At the rev-vdW-DF2//r2SCAN+rVV10 level, the ligand transfer F* + SiCl3(CH3) → Cl* + SiFCl2(CH3), which hands Cl to a top Hf atom (originally bonded to 6 F) on (100) facet of HfF4 (A = 1.52 nm² per surface cell) (remark: r2SCAN+rVV10 missed its lab check on barriers) shows an activation energy from the adsorbed state of 0.80 eV, a saddle-point energy relative to the separated reactants of 0.26 eV and an E_a,rev (from the adsorbed products) of 0.78 eV.
According to HSE06-D3(BJ)//r2SCAN+rVV10, the reaction Si-H* + Y(MeCp)3 → Si-Y(MeCp)2* + MeCpH (ligand exchange on a hydrogen-ended surface) on Si(100)-(2×1), with one H on each dimer atom (1.18 nm² cell) (remark: not checked against measurements) has an activation energy from the adsorbed state of 1.04 eV, a saddle-point energy relative to the reactant asymptote of 0.26 eV, an E_a,rev (from adsorbed products) of 0.05 eV and an overall ΔE‡ including the desorption step (greatest rise from any state to any that follows it) of 1.36 eV.
At the rev-vdW-DF2//r2SCAN+rVV10 level, the ligand transfer O* + TaF5 → O-TaF4* + F*, which hands F to a top Si atom (originally bonded to 4 O) on a-SiO2, 1.4 free OH per square nanometre (A = 1.45 nm² per surface cell) (remark: not checked against measurements; a higher saddle may lie on the way; a lower path may exist; one patch of a glass that a learned potential made; the barrier may be largely the molecule's release from another site; the site is in a strained three-membered ring; the surface is metastable, as it has a lower form) shows an activation energy from the adsorbed state of 1.04 eV, a saddle-point energy relative to the separated reactants of -0.04 eV and an overall energy barrier (largest energy rise from any state to any later state) of 1.04 eV.
According to HSE06-D3(BJ)//r2SCAN+rVV10, the ligand transfer F* + B(CH3)3 → CH3* + BF(CH3)2, which hands CH3 to a top Ga atom (originally bonded to 5 F) on 5-coordinated surface site of GaF3 (01-12) (A = 2.01 nm² per surface cell) (remark: r2SCAN+rVV10 missed its lab check on barriers; a lower path may exist) has an activation energy from the adsorbed state of 0.25 eV, a saddle-point energy relative to the separated reactants of -0.40 eV and an E_a,rev (from the adsorbed products) of 0.63 eV.
According to ωB97M-V//r2SCAN+rVV10, the reaction O-H* + W(NtBu)2(NMe2)2 → O-W(NtBu)2(NMe2)* + HNMe2 (first ligand exchange) on hydroxylated m-HfO2(-111), OH_t = 2.3 nm⁻² and OH_br = 2.3 nm⁻² (t = terminal, br = bridging) (lateral cell area of 1.31 nm²) (remark: r2SCAN+rVV10 missed its lab check on barriers; a lower path may exist) has an activation energy from the adsorbed state of 0.23 eV, a ΔE_TS with reactants at infinite separation as reference of -1.96 eV and an activation energy of the reverse reaction starting from the adsorbed products of 0.02 eV.
According to ωB97M-V//r2SCAN+rVV10, the reaction Ga(CH3)3(g) + H* → Ga(CH3)2* + CH4(g) (exchange with a surface group; the two bonds swap partners) at a surface Ge atom on H-passivated Ge(111) (lateral cell area of 1.25 nm²) (remark: not checked against measurements) has an activation energy from the adsorbed state of 1.25 eV, a ΔE_TS with reactants at infinite separation as reference of 0.84 eV, an activation energy of the reverse reaction starting from the adsorbed products of 2.09 eV and an E_a,overall incl. desorption (largest energy increase from any state to a later one) of 1.25 eV.
According to HSE06-D3(BJ)//r2SCAN+rVV10 with a ωB97M-V cluster correction, the reaction F* + H* → HF(g) (recombinative desorption) at two bonded surface atoms (Si-F and C-H) on otherwise H-covered 4H-SiC(11-20) (1.07 nm² cell) (remark: r2SCAN+rVV10 missed its lab check on barriers) has a reaction barrier of 4.01 eV, an E_a,rev (from adsorbed products) of 0.02 eV and an overall ΔE‡ including the desorption step (greatest rise from any state to any that follows it) of 4.55 eV.
According to r2SCAN+rVV10, the reaction N-AlMe(OiPr)* + N2H4 → N-Al(OiPr)(NHNH2)* + CH4 (co-reactant's ligand exchange; following N-H* + AlMe2(OiPr) → N-AlMe(OiPr)* + CH4; the grafted Al is bonded to one N and two NH2 of the surface) on β-Si3N4(0001) with 6.0 NH2 and 6.0 NH per nm² (1.50 nm² cell) (remark: this method missed its lab check on barriers; a lower path may exist) has an activation energy from the adsorbed state of 1.28 eV, a saddle-point energy relative to the reactant asymptote of 0.72 eV and an E_a,rev from an intermediate of 2.04 eV.
According to r2SCAN+rVV10, the reaction I* + H* → HI(g) (recombinative desorption) at two bonded surface atoms (Si-I and Ge-H) on Si(110) (rest of the surface covered with H) (lateral cell size 1.25 nm²) (remark: this method missed its lab check on barriers; the saddle may be that of another motion) has a reaction barrier of 2.46 eV, an E_a,rev (from adsorbed products) of 0.05 eV and an overall ΔE‡ including the desorption step (greatest rise from any state to any that follows it) of 2.73 eV.
At the rev-vdW-DF2//r2SCAN+rVV10 level, the etch step *Ga + *OH + HF(g) + NH3(g) → *Ga-F + H2O(g) + NH3(g) (HF turning OH into H2O, with NH3 as the proton's relay) on GaN(10-10) facet whose top Ga atoms each carry one OH and whose top N atoms each carry one H (0.99 nm² slab model) (remark: not checked against measurements; a higher saddle may lie on the way; the saddle covers only a later part of the step) shows an activation energy relative to the start of the reaction path of 0.37 eV, a saddle-point energy relative to the separated-reactant asymptote of -1.11 eV and an effective activation energy E_a,eff (largest rise from any state to any subsequent state, desorption included) of 1.25 eV.
At the RPBE//r2SCAN+rVV10 level, the reaction O-H* + InCp → O-In* + CpH (first ligand exchange) on hydroxylated rutile-SnO2(110) carrying 4.7 terminal OH nm⁻² and 4.7 bridging OH nm⁻² (lateral cell area of 1.29 nm²) (remark: r2SCAN+rVV10 missed its lab check on barriers; a higher saddle may lie on the way; sensitive to the slab's thickness; the path was followed in a higher electronic state) shows an activation energy from the adsorbed state of 1.09 eV, a ΔE_TS with reactants at infinite separation as reference of 0.54 eV and an activation energy of the reverse reaction starting from the adsorbed products of 0.68 eV.
According to r2SCAN+rVV10, the reaction NH3(g) + C2H5* → NH2* + C2H6(g) (exchange with a surface group; the molecule's H atom bonds to the surface group's C atom, and the rest of the molecule stays on the surface) at a surface In atom on otherwise clean InN(10-10) (a neighbouring N bears H, 1.61 nm² cell) (remark: not checked against measurements; the barrier may be largely the molecule's release from another site) has an activation energy from the adsorbed state of 1.55 eV, a ΔE_TS with reactants at infinite separation as reference of 0.05 eV and an activation energy of the reverse reaction starting from the adsorbed products of 0.39 eV.
At the RPBE//r2SCAN+rVV10 level, the reaction Bi(CH3)3(g) → Bi(CH3)2* + CH3* (dissociative adsorption; Bi(CH3)2 goes to the As atom and CH3 to the Ga atom) at two bonded surface atoms (bare Ga and bare As) on clean GaAs(110) (1.35 nm² cell) (remark: r2SCAN+rVV10 missed its lab check on barriers) shows an activation energy from the adsorbed state of 1.19 eV, a ΔE_TS with reactants at infinite separation as reference of 1.24 eV, an activation energy for the back reaction of 1.62 eV and an overall activation energy, largest rise from any state to a later one of 1.24 eV.
At the r2SCAN+rVV10 level, the etch step *Al + *OH + HCl(g) → *Al-Cl + H2O(g) (HCl turning OH into H2O) on hydroxylated α-Al2O3(1-102) slab with a terminal OH density of 4.1 nm⁻² and a bridging OH density of 4.1 nm⁻² (1.22 nm² slab model) (remark: not checked against measurements; no saddle was found) shows an activation energy relative to the start of the reaction path of 0.00 eV.
At the rev-vdW-DF2//r2SCAN+rVV10 level, the reaction OH* + N2H4 → NHNH2* + H2O (surface group's replacement) on hydroxylated bixbyite In2O3(111) with 3.4 bridging OH/nm² (lateral cell area of 1.78 nm²) (remark: not checked against measurements; the barrier may be largely the molecule's release from another site) shows an activation energy from the adsorbed state of 0.83 eV, a ΔE_TS with reactants at infinite separation as reference of -0.43 eV, an activation energy of the reverse reaction starting from the adsorbed products of 0.45 eV and an E_a,overall incl. desorption (largest energy increase from any state to a later one) of 0.97 eV.
According to HSE06-D3(BJ)//r2SCAN+rVV10, the reaction AsH2C(CH3)3(g) → AsHC(CH3)3* + H* (dissociative adsorption; AsHC(CH3)3 goes to the Ga atom and H to the P atom) at the two atoms of one dimer (bare Ga and bare P) on clean GaP(001)-2×4 with mixed dimers (2.36 nm² cell) (remark: r2SCAN+rVV10 missed its lab check on barriers) has an activation energy from the adsorbed state of 0.94 eV, a saddle-point energy relative to the reactant asymptote of -0.09 eV and a backward energy barrier of 1.20 eV.
At the rev-vdW-DF2//r2SCAN+rVV10 level, the reaction O-H* + Sn(iPr)(NMe2)3 → O-Sn(iPr)(NMe2)2* + HNMe2 (first ligand exchange) on hydroxylated β-Ga2O3(010), with 5.8 terminal OH and 5.8 bridging OH per nm² (1.37 nm² cell) (remark: r2SCAN+rVV10 missed its lab check on barriers; a lower path may exist) shows an activation energy from the adsorbed state of 0.12 eV, a ΔE_TS with reactants at infinite separation as reference of -1.15 eV, an activation energy of the reverse reaction starting from the adsorbed products of 0.42 eV and an E_a,overall incl. desorption (largest energy increase from any state to a later one) of 0.33 eV.
At the ωB97M-V//r2SCAN+rVV10 level, the reaction O-H* + Ti(OiPr)4 → O-Ti(OiPr)3* + iPrOH (first ligand exchange) on hydroxylated wurtzite ZnO(10-10) with 3.0 terminal OH, 3.0 bridging OH and 3.0 H2O per nm² (lateral cell area of 1.34 nm²) (remark: r2SCAN+rVV10 missed its lab check on barriers; crowded by its periodic images) shows an activation energy from the adsorbed state of 0.29 eV and a ΔE_TS with reactants at infinite separation as reference of -1.31 eV.
At the r2SCAN+rVV10 level, the reaction SiH3(NiPr2) → SiH3* + NiPr2* (dissociative adsorption) on bare monoclinic ZrO2(-111) (1.33 nm² cell) (remark: this method missed its lab check on barriers; a barrierless path may exist) shows an activation energy from the adsorbed state of 0.54 eV, a saddle-point energy relative to the reactant asymptote of -0.80 eV, a backward energy barrier of 0.67 eV and an overall activation energy (maximum energy increase from any state to any later state) of 0.54 eV.